{"compound": "GaZr2", "space_group": "I4/mcm", "system": "(100) facet, 6.6 Å thick film", "method": "optB88-vdW", "electronic density of states near the Fermi level (within about 0.2 eV) [states/eV per atom]": 1.245}
{"compound": "InAg4Mg3", "space_group": "R-3m", "system": "Li substituting for Ag (LiAg) (14-fold site), 1 out of 16", "method": "DFT-PBEsol", "cell length a [Å]": 4.664, "lattice constant c [Å]": 22.92, "average distance from the dopant site to its 14 nearest neighbors [Å]": 3.038, "relative change in volume per atom [%]": 0.145}
{"compound": "Ti2AlN", "space_group": "P63/mmc", "method": "DFT (LDA)", "electronic density of states near the Fermi level (within about 0.4 eV) [states/eV per atom]": 0.448}
{"compound": "BiLi9Sb2", "space_group": "Immm", "method": "WC", "directionally averaged hole effective mass (harmonic mean) [mₑ]": 0.257}